Computed values

AgMgIn2V3O12 in C2/c / DFT (PBEsol) / density: 4.57 g/cm³ / signed distance to the hull of all other phases (positive above): 9 meV atom⁻¹
B2 PdBe in Pm-3m, (211) surface / DFT (r2SCAN) / workfunction: 4.62 eV
CoNi3Pt2 in P-1, triclinic / DFT (r2SCAN) / calculated electronic band gap: 0.00 eV
CsPaO3 in C2/m / DFT (r2SCAN) / magnetic moment per atom: 0.00 Bohr magnetons per atom
HfLu7O48SbW11 in P1, triclinic, neutral vacant oxygen site (Va_O), O-rich / DFT (r2SCAN) / defect formation enthalpy ΔHf: 2.22 eV
Sc3Ti4ReN8 in Cm / DFT (r2SCAN) / magnetic moment per atom: 0.00 Bohr magnetons per atom
Co4NiGe in C2/m / DFT (r2SCAN) / calculated electronic band gap: 0.00 eV
MnMoN2 in P6_3/mmc, hexagonal / DFT (r2SCAN) / volume per atom: 10.0 A^3/atom